We ran LDA on Sn substituting for Al (3-fold site) in Ba2Al (P-62m) (16.7% Sn) and found that its N(E) within ~0.4 eV of E$_F$ is 1.166 states/eV per atom.

We ran WC on CaNi2Ga (P63/mmc) and found that its N(E) within ~0.4 eV of E$_F$ is 0.630 states/eV per atom.

We ran HSE on V$_{Sb}^{×}$ in Ga$_4$NP$_2$Sb (Pmm2, #25) (simulation box of 32 atoms) and found that its N(E) within ~0.4 eV of E$_F$ is 0.116 states/eV per atom.

When a neutral V vacancy in V6PtGa (Pm-3) (32-atom cell) is calculated with r²SCAN+D3(BJ)-ATM, the N(E) within ~0.4 eV of E$_F$ is 1.069 states/eV per atom.

We ran HSE on Co$_{Cu}$ in LuCuAs$_2$ (lutetium copper arsenide) (P4/nmm, #129) (1-in-8 replacement) and found that its N(E) within ~0.4 eV of E$_F$ is 0.169 states/eV per atom, its spin polarization near E$_F$ is -8.16 %, its net magnetic moment of the simulation cell (spin only) is 2.072 μ_B and its largest on-site spin moment is 1.987 μ_B.

When Ti2VRuO6 (R3) is calculated with GGA-PBEsol, the N(E) within ~0.4 eV of E$_F$ is 0.614 states/eV per atom, the spin polarization near E$_F$ is 61.49 % and the largest on-site spin moment is 1.524 μ_B.

When Sn$_{Ga}$ in Ca$_2$GaAl$_2$ intermetallic (C2/m, #12) (1-in-6 replacement) is calculated with LDA, the N(E) within ~0.4 eV of E$_F$ is 0.477 states/eV per atom.

We ran r²SCAN on Pd$_{W}$ (12-fold site) in A15 W (1-in-32 replacement) and found that its N(E) within ~0.4 eV of E$_F$ is 0.444 states/eV per atom.